Q: What does rev-vdW-DF2 give for the band of the C-C stretch of CH bonded to two C and Hf (the lower in wavenumber of 2 such; one mode per cell) at the reacting site after the step O-Hf(C5H5)(NMe2)(OH)* + H2O → O-Hf(C5H5)(OH)2* + HNMe2 (earlier: HfCp(NMe2)3 binds at O-H and loses NMe2 as HNMe2, then H2O replaces the grafted group's NMe2 with OH, releasing HNMe2) on hydroxylated α-cristobalite SiO2(101) (single silanols, 4.9 OH/nm²) (simulation cell of 1.6 nm²) (remark: the product may have lower forms)?
A: The average length of the bonds undergoing the stretching vibration is 1.422 Å.